First-principles data

PtIrSnO6 in Cm; rev-vdW-DF2; density of states within about 0.4 eV of the Fermi level 0.475 states/eV per atom; spin polarisation near the Fermi level -11.81 %; largest spin moment on one atom 0.374 μB; energy of mixing from SnPt2O6 and SnIr2O6 in the C2/m structure 11.28 meV/atom
La2Pt5Zn5 in Pmmm, Co substituting for Pt (next to 6 Zn), 1 in 10; HSE12s; density of states within about 0.4 eV of the Fermi level 0.399 states/eV per atom
In2PtMg6 in P31m, Co substituting for Pt, 1 of 6 replaced; HSE12; density of states within about 0.4 eV of the Fermi level 0.291 states/eV per atom
Nb2Hf4C3N3 in P2/m, neutral Hf-on-Nb antisite defect (next to 4 C and 2 N), 24-atom host supercell; MS0; density of states within about 0.4 eV of the Fermi level 0.275 states/eV per atom
Ga4Co3Mn in P4/mmm, Ir substituting for Co (8-fold site), 1 of 12 replaced; GAM (remark: doubtful: the cells may be in different spin or electronic states, so their differences needn't come from the stated change); density of states within about 0.4 eV of the Fermi level 0.556 states/eV per atom; spin polarisation near the Fermi level -6.86 %; net spin moment of the cell 9.583 μB
NbPd5 in C2/m, Pt substituting for Pd (site 2 of 3), 20% Pt; rMS-RPBEl; density of states within about 0.4 eV of the Fermi level 0.796 states/eV per atom
diamond-cubic Ge, substitutional Ru, 1 of 54 replaced; PBEsol; density of states within about 0.4 eV of the Fermi level 0.113 states/eV per atom
Al9Cu2Ag2Ni2 in P3m1, Mg substituting for Cu (site 2 of 2), 1 of 6 replaced; HSE06; density of states within about 0.4 eV of the Fermi level 0.199 states/eV per atom
ordered Ta0.5Nb0.5NiAl2 in Cm; r2SCAN; density of states within about 0.4 eV of the Fermi level 0.711 states/eV per atom
Cu4PtNb in F-43m; BLYP; density of states within about 0.4 eV of the Fermi level 0.508 states/eV per atom
UCo4B in P6/mmm, Ta substituting for U (18-fold site), 1 in 6; LDA (remark: doubtful); density of states within about 0.4 eV of the Fermi level 1.234 states/eV per atom; spin polarisation near the Fermi level -19.97 %; net spin moment of the cell 4.27 μB; largest spin moment on one atom 0.720 μB
Co3Fe2 in I4/mmm, Ni substituting for Co (8-fold site), 1 of 15 replaced; PBEsol; density of states within about 0.4 eV of the Fermi level 0.892 states/eV per atom; spin polarisation near the Fermi level -61.00 %; net spin moment of the cell 51.13 μB; largest spin moment on one atom 2.703 μB
Al7AgLa2 in P-4m2, neutral Al self-interstitial, 30-atom host supercell; PBEsol; density of states within about 0.4 eV of the Fermi level 0.449 states/eV per atom
FeBa3C4 in P-1; WC; density of states within about 0.4 eV of the Fermi level 0.508 states/eV per atom; spin polarisation near the Fermi level -37.38 %; largest spin moment on one atom 1.577 μB
Cu4RhTi in F-43m; SG4; density of states within about 0.4 eV of the Fermi level 0.644 states/eV per atom
CaIr4Zn8 in I4/mmm; optB88-vdW; density of states within about 0.4 eV of the Fermi level 0.358 states/eV per atom
Ga5IrSc3 in P31m, neutral Ga vacancy (9-fold site), 27-atom host supercell; r2SCAN+SOC; density of states within about 0.4 eV of the Fermi level 0.379 states/eV per atom
Ga2MnBaGe in P2/m, In substituting for Ga, 1 of 12 replaced; r2SCAN; density of states within about 0.4 eV of the Fermi level 0.375 states/eV per atom
YCu3Al2 in P6/mmm, neutral Cu-on-Al antisite, 36-atom cell; PBEsol; density of states within about 0.4 eV of the Fermi level 0.473 states/eV per atom
Ni4RhNb in F-43m, Hf substituting for Nb, 1 of 4 replaced; r2SCAN; density of states within about 0.4 eV of the Fermi level 1.119 states/eV per atom
Zr4BTe4 in C2/m, Se substituting for Te (4-fold site), 1 of 12 replaced; optPBE-vdW; density of states within about 0.4 eV of the Fermi level 0.371 states/eV per atom
PbO2 in Pnma, H substituting for O (4-fold site), 1 in 16; AM05; density of states within about 0.4 eV of the Fermi level 0.083 states/eV per atom
Ca3Au9Sn2 in C2/m; r2SCAN-L; density of states within about 0.4 eV of the Fermi level 0.368 states/eV per atom
Al6TaTi5 in Cmmm, neutral Ti vacancy (next to 8 Al and 4 Ti), 36-atom host supercell; LDA; density of states within about 0.4 eV of the Fermi level 0.836 states/eV per atom
Zr4Hf3CN6 in P1; LDA; density of states within about 0.4 eV of the Fermi level 0.293 states/eV per atom
fluorite-type Sn2Pt, vanadium substituting for Pt, 1 of 8 replaced; LDA; density of states within about 0.4 eV of the Fermi level 0.405 states/eV per atom; spin polarisation near the Fermi level 7.61 %; net spin moment of the cell 1.836 μB; largest spin moment on one atom 1.383 μB
Ga7Fe5Zr in C2, neutral Ga vacancy (next to 4 Fe and 6 Ga), 26-atom host supercell; rMS-RPBEl; density of states within about 0.4 eV of the Fermi level 0.558 states/eV per atom; spin polarisation near the Fermi level -15.20 %; net spin moment of the cell 20.29 μB; largest spin moment on one atom 2.501 μB
Cu3SbS4 in Fmm2; LDA; density of states within about 0.4 eV of the Fermi level 0.313 states/eV per atom
ZnPdMgSr in R3m, K substituting for Sr, 1 of 13 replaced; r2SCAN+SOC; density of states within about 0.4 eV of the Fermi level 0.468 states/eV per atom
CoLa4Mg in F-43m, Ir substituting for Co, 1 of 4 replaced; HSEsol; density of states within about 0.4 eV of the Fermi level 0.795 states/eV per atom
Cu3Pd4As in I4/mmm, neutral As vacancy, 32-atom host supercell; mBEEF; density of states within about 0.4 eV of the Fermi level 0.370 states/eV per atom
Sc4InBiN2 in P-6m2, neutral Sc vacancy (site 1 of 2), 32-atom cell; HSE06; density of states within about 0.4 eV of the Fermi level 0.383 states/eV per atom